Computed values

NaBi3O4I2 in Amm2 by r2SCAN → effective electron mass in the b direction 0.40 m₀, electron effective mass along a 0.48 m₀, electron effective mass along c 1.8 m₀
C24H24N4O4Si in P-1, #2 by r²SCAN+rVV10 → electron m* at 5° relative to the a–b plane normal 3.6 m₀, electron effective mass me* (17° off the b-axis) 35 m₀, electron eff. mass (17° off the (100) normal) 41 m₀
BrCuSe2 in P2_1/c, #14 by r²SCAN+rVV10 → effective electron mass in the b direction 0.70 m₀, me* (16° from [101]) 0.98 m₀, me* (10° from [10−1]) 3.7 m₀
potassium thallium lead chloride K2Tl2PbCl6 in C2/m, #12 by r²SCAN+rVV10 → electron m* at 9° relative to the a–b plane normal 0.47 m₀, effective electron mass in the b direction 0.50 m₀, electron effective mass me* at 9° from a 2.4 m₀
rubidium lithium iridium hydride Rb2LiIrH6 in P-3m1, #164 by r2SCAN → ab-plane effective electron mass 1.2 m₀, electron effective mass along c 1.1 m₀
ytterbium niobium oxide YbNbO4 in C2/c, #15 by r2SCAN → electron mass 6° off the c-axis 21 m₀
PrTbNBr3 in C2/m by r²SCAN+rVV10 → effective electron mass in the b direction 0.93 m₀, electron effective mass me* at 11° from a 1.4 m₀, electron m* at 11° relative to the a–b plane normal 4.0 m₀
K4P2Se6·4H2O in Cmce by r2SCAN → electron effective mass along a 0.43 m₀, electron effective mass along c 0.53 m₀, effective electron mass in the b direction 8.0 m₀